Calculated properties

SiO2 on pseudomorphic Si0.75Ge0.25(001) with the in-plane lattice constant of Si, Si dangling bond (backed by two Si and one Ge, a centre of the Pb family) near the interface, 0.9 Å into the Si0.75Ge0.25 from interface 1, total charge +1, reaction: Si-H → bare Si + H in a nearby bond; HSE06 (remark: one path at one site in one model; more than one step, with one saddle converged; this method missed its lab check); energy of the transition state relative to the neutral passivated site alone and a hole at the valence edge of Si0.75Ge0.25 2.71 eV